First-principles data

| Formula | Theory | Remark | Result |
|---|---|---|---|
| CaTiO₃ on 4H-SiC | r2SCAN with hybrid band edges | a learned potential made the glass; this method failed a lab check: barrier for electrons | electron barrier -0.141 eV |
| film of NiSb₂(101) on PdSb₂(100) | r2SCAN+rVV10 | - | work of separation 1.63 J/m²; shortest distance across 2.54 Å; contact potential 0.0125 eV |
| film of InP(111)A on Se(10-10), fit 2 | r2SCAN+rVV10 | - | work of separation 0.969 J/m²; shortest distance across 2.21 Å; interface dipole -0.230 eV |
| P-6m2 TaN(11-20) on Fd-3m MgCu2(111) | r2SCAN+rVV10 | - | work of separation 3.12 J/m²; shortest distance across 2.00 Å; contact potential 0.115 eV |
| P63/mmc BN(0001) on Fd-3m Si(110), fit 4 | r2SCAN+rVV10 | - | work of separation 0.270 J/m²; shortest distance across 3.41 Å; interface dipole -0.371 eV |
| film of Ag(100) on LaOBr(001), fit 2 | r2SCAN+rVV10 | this method failed a lab check: work of separation | work of separation 0.378 J/m² |
| HfSiO₄–SbTa interface | DFT (r2SCAN) | a learned potential made the glass | work function of the parted electrode 4.52 eV; unrelaxed work of separation 0.163 J/m² |
| film of ZrSi₂(001) on Li₂PdO₂(001) | r2SCAN+rVV10 | this method failed a lab check: work of separation | work of separation 0.887 J/m² |
| vertical InSe/MgPSe₃ heterostructure of monolayers | HSE06 with r2SCAN's spin-orbit shift | - | theoretical lower sheet's gap 3.04 eV; theoretical upper sheet's gap 2.39 eV |
| film of SbI₃(0001) on hexagonal MoTe₂(0001), fit 2 | r2SCAN+rVV10 | - | work of separation 0.230 J/m²; shortest distance across 3.85 Å; interface dipole -0.0174 eV |
| film of LuPd(100) on Ra(100), fit 3 | r2SCAN+rVV10 | - | work of separation 1.53 J/m²; shortest distance across 2.98 Å; contact potential 2.20 eV |
| P63/mmc Mg(0001) on Cmcm TiSi2(010) | r2SCAN+rVV10 | - | shortest distance across 2.64 Å; contact potential -1.39 eV |